Calculated properties

Within rev-vdW-DF2, AlCpCl2 adsorbed on Al/Cu-terminated θ-CuAl2(101) is found to have a smallest bond length between Al of the adsorbate and Cu of the surface of 2.34 Å, a minimum Al-Al bond length between adsorbate and surface of 2.94 Å, a smallest bond length between C of the adsorbate and Al of the surface of 2.31 Å, a smallest bond length between Cl of the adsorbate and Al of the surface of 2.48 Å, a longest C-C bond length in the adsorbate of 1.45 Å and a d(Al–C) in the adsorbate of 2.14 Å.
Within rev-vdW-DF2, Al(N(CH3)2)(Me-amd) adsorbed on Al/Cu-terminated η2-CuAl(001) (axes b < c < a) (Me-amd: N,N'-dimethylacetamidinate) is found to have a smallest bond length between Al of the adsorbate and Cu of the surface of 2.39 Å, a minimum Al-Al bond length between adsorbate and surface of 2.87 Å, a smallest bond length between N of the adsorbate and Al of the surface of 1.99 Å, a smallest bond length between C of the adsorbate and Al of the surface of 2.08 Å, a maximum Al–N bond distance in the adsorbate of 1.97 Å and a maximum C–N bond distance in the adsorbate of 1.55 Å.